Computed values

formula & symmetry & method & formation energy from the elements [eV/atom] \\
\hline
Ta$_{2}$MoTc$_{2}$ & No. 65 & r2SCAN meta-GGA & -0.43 \\
Hf2RhIr & Cmcm & r2SCAN meta-GGA & -1.05 \\
LiPa$_{2}$Os$_{4}$Sn & No. 123 & r2SCAN meta-GGA & 0.00 \\
Al$_{2}$HfO$_{5}$ & No. 14 & r2SCAN meta-GGA & -3.43 \\
Ba$_{3}$RuH$_{6}$O & No. 127 & r2SCAN meta-GGA & -1.02 \\
CO$_{2}$-III & - & rev-vdW-DF2 & -1.36 \\
GaGeAs & No. 156 & r²SCAN+rVV10 & -0.28 \\
MgCuGe & No. 129 & r²SCAN+rVV10 & -0.20 \\
Ni$_{11}$GaGe$_{4}$Si$_{2}$O$_{24}$ & No. 164 & r2SCAN meta-GGA & -1.64 \\
TlMg$_{2}$SbO$_{6}$ & No. 146 & r²SCAN+rVV10 & -2.03 \\
MgAl$_{2}$SnP$_{4}$ & No. 82 & r2SCAN meta-GGA & -0.57 \\
CaLaO$_{2}$ & No. 166 & r2SCAN meta-GGA & -3.06 \\
Y3Pd7Au2 & P4/mmm & r²SCAN+rVV10 & -0.88 \\
HfTa$_{5}$N$_{3}$ & No. 8 & r2SCAN meta-GGA & -1.11 \\
NpMn$_{2}$ & No. 227 & r2SCAN meta-GGA & -0.02 \\
CaAl2C2 & Pnma & r2SCAN meta-GGA & -0.27 \\
Tl$_{2}$InTaS$_{2}$ & No. 160 & r²SCAN+rVV10 & -0.64 \\
HfGeTe4 & Pm & rev-vdW-DF2 & -0.44 \\
Mg$_{3}$Cu$_{2}$H & No. 139 & r2SCAN meta-GGA & -0.04 \\
Li$_{3}$CaSbO$_{5}$ & No. 2 & r2SCAN meta-GGA & -2.26 \\
LiPt$_{2}$Ga$_{4}$ & No. 166 & r2SCAN meta-GGA & -0.67 \\
ScHf$_{4}$C$_{6}$ & No. 139 & r2SCAN meta-GGA & -0.76 \\
Cs5Na4Bi & P4/m & r²SCAN+rVV10 & -0.08 \\
Pb$_{2}$TiO$_{4}$ & No. 135 & r2SCAN meta-GGA & -2.16 \\
MgSc(CN2)N & R3m & r2SCAN meta-GGA & -1.16 \\
CaZnAlSbO6 & P42/n & r2SCAN meta-GGA & -2.41 \\
Ba$_{8}$Rh$_{2}$Pt & No. 12 & r²SCAN+rVV10 & -0.28 \\
YNiZnSi$_{2}$ & No. 119 & r2SCAN meta-GGA & -0.68 \\
MnPtO$_{4}$ & No. 18 & r²SCAN+U & -1.27 \\
Hf$_{3}$S$_{4}$ & No. 160 & r2SCAN meta-GGA & -1.64 \\
PbSc2O4 & Pnma & B3LYP & -3.04 \\
Cu$_{3}$AlSi$_{2}$B$_{12}$ & No. 131 & r²SCANh & 0.34 \\